DFT results

Calculations on SiO2 (silica) (space group #180) (strained +2.25% in shear between [1-100] and [11-20]) with DFT-PBEsol yield an energy relative to the unstrained cell of 1.201 meV/atom and a shear stress of 1.242 GPa.

With PET-OMAD-S (machine-learned potential), we obtain for InGaAl2P4 (space group #160) (-3% isotropic strain within the (0001) plane) an energy relative to the unstrained cell of 20.53 meV/atom and a mean in-plane stress, positive in tension of -5.297 GPa.

Calculations on LaMn4Al8 (space group I4/mmm) (-0.75% biaxial strain in the (001) plane) with MACE-MPA-0 (machine-learned potential) yield an energy relative to the unstrained cell of 1.288 meV/atom and a mean in-plane stress, positive in tension of -1.769 GPa.

With PET-OMat-S (machine-learned potential), we obtain for HfMoSi2C4 (space group #156) (biaxially strained by -3% in the (0001) plane, cell otherwise fixed) an energy relative to the unstrained cell of 31.57 meV/atom and a mean in-plane stress, positive in tension of -14.36 GPa.

With PET-OMat-S (machine-learned potential), we obtain for NaFeO2 (sodium ferrite) (space group #12) (uniaxially strained by -1% along [001]) (remark: doubtful) an energy relative to the unstrained cell of 0.625 meV/atom and a uniaxial stress, positive in tension of -1.795 GPa.

With r2SCAN+rVV10, we obtain for Sb2SSeTe (space group #160) (biaxially strained by -2.25% in the (0001) plane, cell otherwise fixed) an energy relative to the unstrained cell of 11.11 meV/atom and a mean in-plane stress, positive in tension of -2.923 GPa.

With GFN1-xTB (tight binding), we obtain for ordered WS1.5Se0.5 (space group #156) (+2.4% isotropic strain within the (0001) plane) an energy relative to the unstrained cell of 13.68 meV/atom and a mean in-plane stress, positive in tension of 5.043 GPa.

With PET-OMat-S+D3(BJ) (machine-learned potential), we obtain for ordered AlSe0.5S0.5 (space group #187) (biaxially strained by +1.6% in the (0001) plane, cell otherwise fixed) an energy relative to the unstrained cell of 4.526 meV/atom and a mean in-plane stress, positive in tension of 1.906 GPa.

Calculations on h-boron nitride (space group #194) (-2.25% isotropic strain within the (0001) plane) with DFT (LDA) yield an energy relative to the unstrained cell of 33.57 meV/atom and a mean in-plane stress, positive in tension of -28.57 GPa.

With DFT-PBEsol, we obtain for Sn3Ge3Si2 (space group Pmm2) (-1% uniaxial strain along [010]) an energy relative to the unstrained cell of 0.876 meV/atom and a uniaxial stress, positive in tension of -1.012 GPa.

With rigid-ion Morse (force field), we obtain for ZrGe2SiO8 (space group #5) (-3% isotropic strain within the (001) plane) an energy relative to the unstrained cell of 0.878 meV/atom and a mean in-plane stress, positive in tension of -0.210 GPa.

Calculations on ordered Ge0.9375Si0.0625 (space group #156) (-2.4% isotropic strain within the (0001) plane) with DFT-PBE (remark: doubtful) yield an energy relative to the unstrained cell of 13.56 meV/atom.

Calculations on CdCl2 (cadmium chloride) (space group #166) (uniaxially strained by -2% along [11-20]) with PBE+D3(BJ) yield an energy relative to the unstrained cell of 1.605 meV/atom and a uniaxial stress, positive in tension of -0.908 GPa.

With GFN1-xTB (tight binding), we obtain for cooperite (platinum(II) sulfide) (strained +5.4% in shear between [110] and [001]) (remark: doubtful: it relaxed to a cell whose proportions differ from the given one's by over 8%) an energy relative to the unstrained cell of 2.911 meV/atom and a shear stress of 0.933 GPa.

Calculations on Cd2TiSnO6 (space group #146) (-1.6% isotropic strain within the (0001) plane) with DFT (r2SCAN) (remark: doubtful) yield an energy relative to the unstrained cell of 6.716 meV/atom.

With DFT-PBE, we obtain for Pb3ZrTi2O9 (space group #6) (-0.8% isotropic strain within the (010) plane) an energy relative to the unstrained cell of 0.851 meV/atom and a mean in-plane stress, positive in tension of -0.975 GPa.